First-principles data

HSE06 gives the point defect Fe(Zn) in Cd₂ZnSe₃ (Imm2, No. 44) a transition level above valence band (+1/0) of 0.33 eV and a transition level below conduction band (+1/0) of 1.38 eV.